Calculated properties

optB88-vdW//rev-vdW-DF2 predicts that the WCl/W(110) adsorption system (remark: the same calculation in rev-vdW-DF2 missed its lab check; some starts fell apart, so it may be short-lived) has a formation energy referenced to solid W and gas-phase HCl and H2 of -0.79 eV.
B2GP-PLYP-D3(BJ)//ωB97X-D3(BJ) gives gaseous Ti(OMe)⁻ (triplet, anion of: methoxotitanium) (remark: the singlet is spin-contaminated, so the true gap is probably about twice this) a relative electronic energy of the singlet (triplet = 0) of 0.44 eV.
HISS predicts that V_O near the Si4O5N2/Si(001) interface (interface 2, depth 0.4 Å into a-Si4O5N2, 2 silicon neighbors) (remark: one site in one model; shallow levels aren't counted) has a charge state stable for all Fermi levels in the Si band gap of 0.00 e.
r2SCAN-D4/SMD//B3LYP-D4 predicts that the transformation of HBr plus Ge(OH)3(OSiH3) into SiH3(OH) plus GeBr(OH)3 under aqueous conditions (solutes in molecular (undissociated) form, 1 M in pure water, implicit solvation only) (remark: checked against only a few measurements) has a Gibbs free energy change for the reaction at 25 °C of -32.7 kJ/mol.
r2SCAN + Boltzmann transport with a constant mean free path gives AuCu3-type YSn3 (at the r2SCAN equilibrium geometry) (remark: this method missed its lab check; the mean Hall coefficient's sign depends on the scattering that is assumed; the bands' parts of the mean Hall coefficient nearly cancel, so unequal scattering could change even its sign) a low-field ordinary Hall constant at 295 K (positive if hole-like) of -0.511 ×10⁻¹⁰ m³/C.
harmonic transition-state theory on RPBE//rev-vdW-DF2 predicts that the reaction Mo((CH3)3CN)2(N(CH3)2)2* → Mo((CH3)3CN)2(N(CH3)2)* + N(CH3)2* on Mo(110) precovered with 4.6 H per nm² (1.75 nm² surface supercell) (remark: may be too fast, as any rise to the separated fragments isn't counted) has a log10 of the forward rate constant in s⁻¹ at 200 °C of 6.6, a log10 of the forward rate constant in s⁻¹ at 300 °C of 7.7, a log10 of the forward rate constant in s⁻¹ at 400 °C of 8.6 and a log10 of the reactive sticking coefficient at 300 °C, neglecting site blocking by the layer of -13.2.
r2SCAN meta-GGA gives an excess Ru atom in non-crystalline AlN (in the +3 charge state, mean over the most stable site of each cell) (remark: this method missed its lab check; a learned potential made the glass; charge or spin leaves the guest in some cells) a separation of the ruthenium atom from its closest neighbor of 1.90 angstrom.
DD-PBE0 on HSE06 geometries predicts that N on O's site next to interstitial H in rutile GeO2 in P42/mnm (charge +1, spin 1/2, about Cs symmetry, nucleus: O with 3 Ge at 1.89 to 1.92 Å and 1 H at 2.14 Å, 2.67 Å from the atom with the most spin, mean of 2 alike) has an isotropic hyperfine parameter a for ¹⁷O of -7.56 MHz, an A_dip(¹⁷O) (A∥ = A_iso + 2A_dip) of -3.77 MHz, an e²qQ/h for ¹⁷O of 7.74 MHz and a spin density integrated over the atom's Voronoi cell of 0.020 electrons.
HSE06 on r2SCAN geometries gives an H atom (neighbours Ga at 1.64 Å (which has 3 O), Zn at 1.71 Å (3 O); nearest O at 2.72 and 2.73 Å) at an O vacancy holding two H (charge 0; as two H on metals; the missing O was bonded to 2 Ga and 1 Zn; nearest metals Ga at 1.7 Å, Zn at 2.0 Å, Ga at 2.0 Å, Ga at 3.1 Å and In at 3.4 Å) in amorphous In-Ga-Zn oxide (In:Ga:Zn = 1:3:2) (remark: such values missed their lab check, which had only other elements; a learned potential made the glass) a ²H quadrupole coupling constant C_Q of 0.102 MHz and a η_Q of 0.01.
detailed balance with unit sticking on RPBE//rev-vdW-DF2 gives the C2H2/Ir(211) adsorption system (remark: the same calculation in rev-vdW-DF2 missed its lab check on binding energies) a log10 of the thermal desorption rate constant k_des in s⁻¹ at 200 °C of -9.3, a log10 of the thermal desorption rate constant k_des in s⁻¹ at 300 °C of -4.6 and a log10 of the thermal desorption rate constant k_des in s⁻¹ at 400 °C of -1.4.
r2SCAN with semicore states predicts that an O atom (bonded to 3 Ga at 1.81 to 1.99 Å) in amorphous Ga2O3 (quenched sample no. 3, free of defects) (remark: such values missed their lab check; a learned potential made the glass) has a ¹⁷O quadrupolar coupling constant C_Q of 6.67 MHz.
HSE06 ΔSCF on r2SCAN geometries gives a Zn atom (neighbours O at 1.90, 1.93 and 1.96 Å; H at 1.73 Å; nearest metal In at 3.04 Å; 1.73 Å from the defect) at interstitial H (charge -1; as H on metal; nearest metals Zn at 1.7 Å, In at 1.8 Å, In at 2.8 Å, Ga at 3.3 Å and Zn at 3.5 Å) in amorphous InGaZnO4 (cooled at 3 K/ps) (remark: not checked against measurements; a learned potential made the glass; usually not the lowest form at this charge; without the cell's charged background, about 0.2 eV higher per unit of positive charge) a Zn 2p core-level shift (CLS) from the mean Zn binding energy in the pristine film of -0.09 eV.
HSE06 ΔSCF on r2SCAN geometries gives an O atom (neighbours In at 2.08 Å (which has 6 O), In at 2.18 Å (6 O), In at 2.26 Å (6 O), In at 2.63 Å (5 O); 2.6 Å from the defect) at an O vacancy (charge 0; the missing O was bonded to 2 In and 1 Zn; nearest metals In at 1.7 Å, In at 1.9 Å, Zn at 2.1 Å, In at 3.4 Å and In at 3.5 Å) in amorphous In-Ga-Zn oxide (In:Ga:Zn = 10:1:1) (remark: not checked against measurements; a learned potential made the glass; it may ionize in a larger cell) an O 1s core-level shift (CLS) from the mean O binding energy in the pristine film of -0.39 eV.
HSE06 hybrid DFT predicts that Ta on W's site beside O on Se's site in free-standing monolayer 2H-WSe2 has a preferred charge state when the Fermi level lies at the middle of the band gap of -1 e, a maximum stable defect charge q_max of 0.00 e and a smallest stable q (signed) of -1 e.
optB88-vdW//r2SCAN+rVV10 gives the reaction phenol → C6H5O* + H* (by C-H scission) on pristine Ru(0001) (1.01 nm² surface unit cell) (remark: not checked against measurements) an energy change of reaction from isolated reactants to adsorbed products of -1.87 eV.
PBE0-D3(BJ) on r2SCAN+rVV10 geometries gives one H2O molecule in x = 1.75 composition of a-SiOₓ modeled by Si40O70 (guest in the most stable position of one cell, its centre 2.84 Å from the nearest atom of the empty glass, nearest guest–host pair H–O at 2.13 Å) (remark: not checked against measurements; the glass is a bond-switching model) a solution energy E_sol (gas-phase reference, negative = bound) of -0.42 eV.